First-principles data

According to transition-state theory on RPBE//r2SCAN+rVV10, the reaction Si2H6(g) → Si2H5* + H* (dissociative adsorption) at the two atoms of the upper terrace's last dimer (bare Si and bare Si) on 2×1-reconstructed Si(001) with rebonded SB steps, otherwise H-terminated (4.73 nm² slab cell) (remark: r2SCAN+rVV10 missed its lab check on barriers; a bare dimer is flat rather than buckled in some state) has a log10 r (r in s⁻¹ per free site), from the gas phase at 1 Torr and 400 °C of -0.8, a log10 r (r in s⁻¹ per free site), from the gas phase at 1 Torr and 600 °C of -0.2, a log10 r (r in s⁻¹ per free site), from the gas phase at 1 Torr and 800 °C of 0.2 and a log10 r (r in s⁻¹ per free site), from the gas phase at 1 Torr and 1000 °C of 0.5.